Al2SSe2 (Cc) by PET-OMat-S (machine-learned potential) -> incompressibility 26 GPa
Ta-W-Ni-Ga compound TaWNi12Ga2 (I4/mmm) by MACE-MPA-0 (machine-learned potential) -> V/N 11.7 Å^3/atom